θ-alumina, H at an interstitial site (H(i)), charge 0, spin 1/2, about Cs symmetry by r2SCAN on HSE06 geometries (remark: this charge is never the stable one) => total spin population on the Al atoms 0.07 electrons, total spin population on the H atoms 0.54 electrons, total spin population on the O atoms 0.40 electrons
aluminum nitride, C at an interstitial site (C(i)), charge +1, spin 1/2, about Cs symmetry by r2SCAN on HSE06 geometries => total spin population on the Al atoms 0.16 electrons, total spin population on the C atoms 0.27 electrons, total spin population on the N atoms 0.57 electrons